## tetragonal Y₄RuZn₃ in No. 123
PBEsol+DMFT results
maximum long-time d-shell magnetic moment in the paramagnetic phase: 0.029 μ_B
maximum equal-time d-shell moment: 1.452 μ_B
quasiparticle mass enhancement: 1.016

## tetragonal Ni₄Ga₃Ge in No. 123
PBEsol+DMFT results
maximum long-time d-shell magnetic moment in the paramagnetic phase: 0.047 μ_B
maximum equal-time d-shell moment: 0.963 μ_B
quasiparticle mass enhancement: 1.179

## orthorhombic Co₃Ga₂Ge₂ in No. 71
PBEsol+DMFT results
maximum long-time d-shell magnetic moment in the paramagnetic phase: 0.208 μ_B
maximum equal-time d-shell moment: 1.374 μ_B
quasiparticle mass enhancement: 1.369

## tetragonal ScNbSi in No. 129
PBEsol+DMFT results
maximum long-time d-shell magnetic moment in the paramagnetic phase: 0.104 μ_B
maximum equal-time d-shell moment: 1.721 μ_B
quasiparticle mass enhancement: 1.034

## monoclinic Ag₄Ni in No. 12
PBEsol+DMFT results
maximum long-time d-shell magnetic moment in the paramagnetic phase: 0.468 μ_B
maximum equal-time d-shell moment: 1.022 μ_B
quasiparticle mass enhancement: 2.331

## tetragonal Ti₂Ni₂GeSi in No. 99
PBEsol+DMFT results
maximum long-time d-shell magnetic moment in the paramagnetic phase: 0.099 μ_B
maximum equal-time d-shell moment: 1.619 μ_B
quasiparticle mass enhancement: 1.293

## tetragonal NbPd in No. 123
PBEsol+DMFT results
maximum long-time d-shell magnetic moment in the paramagnetic phase: 0.104 μ_B
maximum equal-time d-shell moment: 1.760 μ_B
quasiparticle mass enhancement: 1.125

## orthorhombic Ti₂FeSn₃ in No. 65
PBEsol+DMFT results
remark: not the ground state
maximum long-time d-shell magnetic moment in the paramagnetic phase: 1.159 μ_B
maximum equal-time d-shell moment: 2.050 μ_B
quasiparticle mass enhancement: 2.013

## LaFeCo2 in R-3m
PBEsol+DMFT results
maximum long-time d-shell magnetic moment in the paramagnetic phase: 1.932 μ_B
maximum equal-time d-shell moment: 2.425 μ_B

## Heusler NbRu₂Al
PBEsol+DMFT results
maximum long-time d-shell magnetic moment in the paramagnetic phase: 0.041 μ_B
maximum equal-time d-shell moment: 1.649 μ_B

## Nb4Pd in Fmmm
PBEsol+DMFT results
maximum long-time d-shell magnetic moment in the paramagnetic phase: 0.124 μ_B
maximum equal-time d-shell moment: 1.745 μ_B
quasiparticle mass enhancement: 1.110

## cubic CoIr₇ in No. 225
PBEsol+DMFT results
maximum long-time d-shell magnetic moment in the paramagnetic phase: 0.701 μ_B
maximum equal-time d-shell moment: 1.595 μ_B
quasiparticle mass enhancement: 1.246

## MgPt2Ni in Cmmm, +6.75% shear strain between [010] and [100]
PBEsol+DMFT results
maximum long-time d-shell magnetic moment in the paramagnetic phase: 0.330 μ_B
maximum equal-time d-shell moment: 1.052 μ_B
quasiparticle mass enhancement: 1.682

## Mn6InGaC2 in Fm-3m, -1% uniaxial strain along [001]
PBEsol+DMFT results
maximum long-time d-shell magnetic moment in the paramagnetic phase: 2.613 μ_B
maximum equal-time d-shell moment: 3.046 μ_B

## CoPdNi4 in Cmmm
PBEsol+DMFT results
maximum long-time d-shell magnetic moment in the paramagnetic phase: 1.656 μ_B
maximum equal-time d-shell moment: 1.893 μ_B

## tetragonal V₂WSi₂ in No. 127
PBEsol+DMFT results
maximum long-time d-shell magnetic moment in the paramagnetic phase: 0.240 μ_B
maximum equal-time d-shell moment: 1.820 μ_B
quasiparticle mass enhancement: 1.198

## monoclinic Co₂Ir₂Ni in No. 8
PBEsol+DMFT results
maximum long-time d-shell magnetic moment in the paramagnetic phase: 0.615 μ_B
maximum equal-time d-shell moment: 1.603 μ_B
quasiparticle mass enhancement: 1.702

## tetragonal SrNiSiN in No. 129, at the lattice parameters of SrNiGeN
PBEsol+DMFT results
maximum long-time d-shell magnetic moment in the paramagnetic phase: 0.019 μ_B
maximum equal-time d-shell moment: 0.700 μ_B
quasiparticle mass enhancement: 1.015

## orthorhombic Mn₂Co₃Tl in No. 65, at the lattice parameters of Mn₂Co₃Al
PBEsol+DMFT results
maximum long-time d-shell magnetic moment in the paramagnetic phase: 3.175 μ_B
maximum equal-time d-shell moment: 3.411 μ_B

## Ta2TiAlN2 in P4/nmm
PBEsol+DMFT results
maximum long-time d-shell magnetic moment in the paramagnetic phase: 0.246 μ_B
maximum equal-time d-shell moment: 1.603 μ_B
quasiparticle mass enhancement: 1.140

## tetragonal CaRuO₄ in No. 88
PBEsol+DMFT results
maximum long-time d-shell magnetic moment in the paramagnetic phase: 1.245 μ_B
maximum equal-time d-shell moment: 1.936 μ_B

## B2 CoSi
PBEsol+DMFT results
maximum long-time d-shell magnetic moment in the paramagnetic phase: 0.250 μ_B
maximum equal-time d-shell moment: 1.313 μ_B
quasiparticle mass enhancement: 1.442

## YNiSb in F-43m
PBEsol+DMFT results
maximum long-time d-shell magnetic moment in the paramagnetic phase: 0.000 μ_B
maximum equal-time d-shell moment: 0.948 μ_B

## cubic TaNiSi in No. 216, under 15 GPa
PBEsol+DMFT results
maximum long-time d-shell magnetic moment in the paramagnetic phase: 0.021 μ_B
maximum equal-time d-shell moment: 1.029 μ_B
quasiparticle mass enhancement: 1.050